Calculated properties

| Compound | System | Functional | Remark | sum of the Bader charges of the atoms from the gas phase (products adsorbed) [e] |
|---|---|---|---|---|
| α-cristobalite SiO2(101) slab terminated by 4.9 single Si–OH groups per nm² of surface | etch step (*O)2TiF2 + H2O(g) → (*O)TiF2(OH) + *OH (H2O breaking the Ti-O back bond; once the site has reacted with 1 HF; Ti in place of the reacting Si atom; the site also has a dative bond to *OH), 1.63 nm² slab model | r²SCAN+rVV10 | charges from the smooth valence density | 0.18 |